Task: estimate the r2SCAN+rVV10 result for monoclinic Ni3Bi2Te2 (C2/m, No. 12).
Answer: exfoliation energy 30.9 meV/Å², exfoliation energy 98 meV/atom, exfoliation energy from a better stacking 32.4 meV/Å², layer states at Fermi level 0.68 per eV per atom and layer work function 4.24 eV

Q: What does r2SCAN give for the (001) surface plane of orthorhombic LaGe5 (Immm, No. 71) (outermost layer half a plane of LaGe, subsurface 2 Ge)?
A: The outer atoms move out from slab middle (La) is -0.41 Å and the outer atoms move out from slab middle (Ge) is -0.21 Å.

Task: estimate the r2SCAN+U result for the (001) surface plane of triclinic UV3O10 (P-1, No. 2) (outermost layer O, subsurface O, from the bulk band edges).
Answer: electron affinity 6.73 eV

Task: estimate the r2SCAN+rVV10 result for triclinic LiI·2H2O (P-1, No. 2).
Answer: calculated layer band gap 4.52 eV, calculated layer least direct gap 4.56 eV and calculated layer band gap with spin-orbit coupling 4.31 eV

Task: estimate the HSE06 result for a vacancy of La next to interstitial H in hexagonal La2O3 (P-3m1).
Answer: metastable transition level above valence band (-1/-2) 0.89 eV, metastable transition level below conduction band (-1/-2) 4.41 eV, metastable transition level above valence band (-2/-3) 5.07 eV, metastable transition level below conduction band (-2/-3) 0.23 eV, metastable transition level above valence band (-3/-4) 3.16 eV and metastable transition level below conduction band (-3/-4) 2.15 eV

Task: estimate the r2SCAN result for the (101) surface plane of orthorhombic Sc2Ge3 (Immm, No. 71) (outermost layer Sc, subsurface 2 Ge).
Answer: work function 3.43 eV

Q: What does r2SCAN+rVV10 with HSE06 band edges give for Cd_{Se} in trigonal MgCdSe2 (P3m1, No. 156) (site 1a at 0 0 0.63)?
A: The emission width at 300 K (hole capture at charge +1) is 0.39 eV.

Q: What does HSE06 give for Vac_{O} in cubic Sc2O3 (Ia-3, No. 206) (remark: shallow levels aren't counted)?
A: The highest stable charge is 2 e and the lowest stable charge is -1 e.

Task: estimate the r2SCAN+rVV10 result for tetragonal SrBiS2F (P4/nmm, No. 129).
Answer: nearest neighbours (Sr–F) 2.47 Å and nearest neighbours (Bi–S) 2.48 Å

Task: estimate the HSE06 result for a C_{O}-H_{i} pair in bixbyite In2O3.
Answer: metastable transition level above valence band (+2/+1) 2.12 eV, metastable transition level below conduction band (+2/+1) 0.49 eV, metastable transition level above valence band (0/-1) 2.22 eV and metastable transition level below conduction band (0/-1) 0.38 eV

Task: estimate the r2SCAN result for the (11-20) surface plane of HT-K2LiAlF6 (outermost layer 2 F, subsurface K2LiAlF2).
Answer: surface energy 0.49 J/m2

Task: estimate the HSE06 result for the (010) surface plane of triclinic MgS2O7 (P-1, No. 2) (outermost layer half a plane of Mg, subsurface O, from the bulk band edges).
Answer: ionization potential 10.02 eV